First-principles data

zinc-blende gallium(III) arsenide in F-43m, gallium-site iron, 1 in every 16 substituted | LDA+U (remark: doubtful) | cell spin magnetic moment 5.002 Bohr magnetons